Simulation summary

cubic Y2O3 (Ia-3), Al on Y's site next to Zr on Y's site, charge 0, spin 1/2, on the Y site with 6 O at a mean 2.28 Å and the Y site with 6 O at a mean 2.28 Å, about C1 symmetry, nucleus: O with 4 Y at 2.23 to 2.29 Å, 2.27 Å from the atom with the most spin by HSE06 → smallest-magnitude principal value of the ¹⁷O hyperfine tensor -11.1 MHz, oxygen-17 hyperfine interaction tensor eigenvalue with the middle absolute value -11.4 MHz, oxygen-17 hyperfine interaction tensor eigenvalue farthest from zero -21.8 MHz, core contribution to the ¹⁷O Fermi contact term 2.20 MHz
α-Al2O3 (R-3c), Mg on Al's site next to interstitial Cu, charge -1, spin 1/2, about C3 symmetry, nucleus: O with 4 Al at 1.85 to 1.98 Å, 3.39 Å from the atom with the most spin, mean of 3 alike by HSE06 (remark: this charge is never the stable one) → smallest-magnitude principal value of the ¹⁷O hyperfine tensor -5.83 MHz, oxygen-17 hyperfine interaction tensor eigenvalue with the middle absolute value -5.84 MHz, oxygen-17 hyperfine interaction tensor eigenvalue farthest from zero -7.20 MHz, core contribution to the ¹⁷O Fermi contact term -0.01 MHz
A-La2O3, Cr incorporated on the La sublattice, charge 0, spin 3/2, about Cs symmetry, nucleus: O with 1 Cr at 1.93 Å and 3 La at 2.46 to 2.56 Å, 1.93 Å from the atom with the most spin, mean of 2 alike by HSE06 → smallest-magnitude principal value of the ¹⁷O hyperfine tensor -3.34 MHz, oxygen-17 hyperfine interaction tensor eigenvalue with the middle absolute value 5.39 MHz, oxygen-17 hyperfine interaction tensor eigenvalue farthest from zero -6.06 MHz, core contribution to the ¹⁷O Fermi contact term 1.40 MHz
monoclinic HfO2, N incorporated on the O sublattice next to Sc incorporated on the Hf sublattice, charge -1, spin 1/2, on the O site with 4 Hf at a mean 2.20 Å, about C1 symmetry, nucleus: O with 3 Hf at 2.04 to 2.16 Å, 2.78 Å from the atom with the most spin by HSE06 (remark: this charge is never the stable one) → smallest-magnitude principal value of the ¹⁷O hyperfine tensor -3.25 MHz, oxygen-17 hyperfine interaction tensor eigenvalue with the middle absolute value -3.40 MHz, oxygen-17 hyperfine interaction tensor eigenvalue farthest from zero -20.1 MHz, core contribution to the ¹⁷O Fermi contact term 4.44 MHz
β-Ga2O3, Pd incorporated on the Ga sublattice, charge 0, spin 1/2, on the Ga site with 6 O at a mean 2.00 Å, about C1 symmetry, nucleus: O with 3 Ga at 1.88 to 2.13 Å and 1 Pd at 2.00 Å, 2.0 Å from the atom with the most spin by HSE06 → smallest-magnitude principal value of the ¹⁷O hyperfine tensor -8.55 MHz, oxygen-17 hyperfine interaction tensor eigenvalue with the middle absolute value -8.62 MHz, oxygen-17 hyperfine interaction tensor eigenvalue farthest from zero -16.4 MHz, core contribution to the ¹⁷O Fermi contact term 1.34 MHz
HfZrO4 (Pc), La on Zr's site next to Sr on Hf's site, polar orthorhombic phase, Hf and Zr in alternate (001) planes, charge 0, spin 1/2, about C1 symmetry, nucleus: O with 2 Zr at 2.06 to 2.13 Å and 1 Hf at 2.15 Å, 2.75 Å from the atom with the most spin by HSE06 (remark: the defect's images may have set the spin's place) → smallest-magnitude principal value of the ¹⁷O hyperfine tensor 0.38 MHz, oxygen-17 hyperfine interaction tensor eigenvalue with the middle absolute value 0.55 MHz, oxygen-17 hyperfine interaction tensor eigenvalue farthest from zero -12.5 MHz, core contribution to the ¹⁷O Fermi contact term 3.54 MHz
α-quartz GeO2 (P3121), S on O's site, charge +1, spin 1/2, about C1 symmetry, nucleus: O with 2 Ge at 1.72 to 1.77 Å, 3.09 Å from the atom with the most spin by HSE06 (remark: a lower, rearranged state exists) → smallest-magnitude principal value of the ¹⁷O hyperfine tensor 3.04 MHz, oxygen-17 hyperfine interaction tensor eigenvalue with the middle absolute value 3.46 MHz, oxygen-17 hyperfine interaction tensor eigenvalue farthest from zero -4.50 MHz, core contribution to the ¹⁷O Fermi contact term 1.81 MHz
monoclinic ZrO2 (P21/c), Ti incorporated on the Zr sublattice, charge -1, spin 1/2, about C1 symmetry, nucleus: O with 2 Zr at 2.04 to 2.06 Å and 1 Ti at 2.06 Å, 2.06 Å from the atom with the most spin by HSE06 → smallest-magnitude principal value of the ¹⁷O hyperfine tensor 0.64 MHz, oxygen-17 hyperfine interaction tensor eigenvalue with the middle absolute value 3.71 MHz, oxygen-17 hyperfine interaction tensor eigenvalue farthest from zero 4.17 MHz, core contribution to the ¹⁷O Fermi contact term -1.00 MHz
MgO (Fm-3m), Ti on Mg's site next to a vacancy of Mg, charge +2, spin 1, about C2v symmetry, nucleus: O with 6 Mg at 2.08 to 2.14 Å, 2.95 Å from the atom with the most spin, mean of 4 alike by HSE06 (remark: HSE06, which gave the structure, may spread the hole too far) → smallest-magnitude principal value of the ¹⁷O hyperfine tensor 1.51 MHz, oxygen-17 hyperfine interaction tensor eigenvalue with the middle absolute value 1.54 MHz, oxygen-17 hyperfine interaction tensor eigenvalue farthest from zero -6.16 MHz, core contribution to the ¹⁷O Fermi contact term 2.05 MHz
zircon-type HfSiO4, B incorporated on the Si sublattice next to H in an interstitial position, charge -1, spin 1/2, about C1 symmetry, nucleus: O with 1 Si at 1.65 Å and 2 Hf at 2.10 to 2.12 Å, 2.61 Å from the atom with the most spin by HSE06 (remark: this charge is never the stable one) → smallest-magnitude principal value of the ¹⁷O hyperfine tensor -57.3 MHz, oxygen-17 hyperfine interaction tensor eigenvalue with the middle absolute value -57.6 MHz, oxygen-17 hyperfine interaction tensor eigenvalue farthest from zero -81.8 MHz, core contribution to the ¹⁷O Fermi contact term 5.29 MHz
alpha-quartz SiO2, Hg incorporated on the Si sublattice, charge +1, spin 3/2, about C1 symmetry, nucleus: O with 1 Si at 1.67 Å, with the most spin, mean of 2 alike by HSE06 (remark: a lower, rearranged state exists; the ground state is unsure) → smallest-magnitude principal value of the ¹⁷O hyperfine tensor 28.4 MHz, oxygen-17 hyperfine interaction tensor eigenvalue with the middle absolute value 29.8 MHz, oxygen-17 hyperfine interaction tensor eigenvalue farthest from zero -101 MHz, core contribution to the ¹⁷O Fermi contact term 37.2 MHz
bixbyite In2O3, Rh incorporated on the In sublattice, charge +1, spin 1/2, on the In site with 6 O at a mean 2.18 Å, about Ci symmetry, nucleus: O with 4 In at 2.11 to 2.24 Å, 4.06 Å from the atom with the most spin, mean of 2 alike by HSE06 → smallest-magnitude principal value of the ¹⁷O hyperfine tensor -1.59 MHz, oxygen-17 hyperfine interaction tensor eigenvalue with the middle absolute value -1.75 MHz, oxygen-17 hyperfine interaction tensor eigenvalue farthest from zero -8.22 MHz, core contribution to the ¹⁷O Fermi contact term 1.78 MHz
anatase (TiO2), Y incorporated on the Ti sublattice next to Y incorporated on the Ti sublattice, charge -1, spin 1/2, about C1 symmetry, nucleus: O with 3 Ti at 1.91 to 2.01 Å, 2.59 Å from the atom with the most spin by HSE06 → smallest-magnitude principal value of the ¹⁷O hyperfine tensor -5.17 MHz, oxygen-17 hyperfine interaction tensor eigenvalue with the middle absolute value -5.26 MHz, oxygen-17 hyperfine interaction tensor eigenvalue farthest from zero -30.7 MHz, core contribution to the ¹⁷O Fermi contact term 7.04 MHz